low-density amorphous structure of InGaZnO₄ at 5.53 grams per cubic centimetre, Zn atom (bonded to 4 O; 3.72 Å from the defect) at interstitial H (charge +1; as a hydroxyl; nearest metals In at 2.6 Å, In at 2.6 Å, Ga at 2.8 Å, Zn at 3.1 Å and In at 3.1 Å); r²SCAN (remark: such values missed their lab check; a learned potential made the glass; includes a lasting rearrangement of the glass); C_Q(⁶⁷Zn): -22.1 MHz; asymmetry ηQ of the quadrupole coupling tensor: 0.30